Computed values

Compound, Symmetry, Method, Mean Bader basin volume (Zr) [Å³], Mean Bader basin volume (Ti) [Å³], Mean Bader basin volume (Ni) [Å³], Mean Bader basin volume (Pd) [Å³], Mean Bader basin volume (As) [Å³]
Zr2TiNi3PdAs4, Pm, r2SCAN meta-GGA, 13.6, 10.6, 13.1, 18.2, 20.7